DFT results

| Compound | Theory | Energy from the start [eV] |
|---|---|---|
| Si: the Si(001) surface with 1 N, 3 P and 2 H added, and 3 Si removed, structure 3b3d63 | PBEsol | -0.15 |